Calculated properties

- Zr5HfN3 in Cmmm, neutral Zr monovacancy (site 4 of 4), 36-atom supercell, referenced to the pure elements: PET-OMat-S (machine-learned potential) formation energy 3.6 eV
- CaAuZnGa2 in Imm2, neutral Au-on-Ga antisite (4-fold site), 25-atom cell, from the pure elements: WC (remark: doubtful: it includes the strain energy of another functional's geometry) formation energy 0.0 eV
- PtAl8 in I4/mmm, neutral He interstitial, 27-atom cell, Al-rich: MS1 (remark: doubtful: it includes the strain energy of another functional's geometry) formation energy 3.8 eV
- Zn2GeSiN4 in Pm, neutral Ge-on-Zn antisite (4-fold site), 32-atom cell, from the pure elements: optB88-vdW (remark: doubtful: it includes the strain energy of another functional's geometry) formation energy 2.6 eV
- Sn3Pb3Se2Te4 in Cm, neutral Pb monovacancy (site 1 of 3), 36-atom supercell, referenced to the pure elements: PET-OMAD-S (machine-learned potential) formation energy 1.0 eV
- Cu6MgSi2 in P4/mmm, neutral Mg interstitial, 36-atom supercell, referenced to the pure elements: HSE06 (remark: doubtful: it includes the strain energy of another functional's geometry) formation energy 0.8 eV
- Mg3Y3PtSi2 in P-62m, neutral Si interstitial, 27-atom cell, from the pure elements: rev-vdW-DF2 (remark: doubtful: it includes the strain energy of another functional's geometry) formation energy 2.0 eV
- La2Pd4AgSb3 in P-4m2, neutral Sb vacancy (5-fold site), 30-atom cell, from the pure elements: PBEsol formation energy 2.2 eV
- Ag2AuPt in Pmm2, neutral Ag monovacancy (next to 6 Ag, 4 Au and 2 Pt), 32-atom supercell, referenced to the pure elements: r²SCAN+D3(BJ)-ATM+SOC (remark: doubtful: it includes the strain energy of another functional's geometry) formation energy 1.1 eV
- VTi2WO8 in Cmmm, neutral W-on-Ti antisite, 24-atom supercell, referenced to the pure elements: r2SCAN (remark: not the ground state; doubtful) formation energy 4.3 eV
- Ga3In2P5 in I-4m2, neutral Ga monovacancy (site 2 of 2), 30-atom supercell, referenced to the pure elements: PBEsol (remark: doubtful) formation energy 4.5 eV
- defect chalcopyrite mercury thiogallate in I-4, neutral H interstitial, 35-atom supercell, referenced to the pure elements: PBEsol formation energy 1.3 eV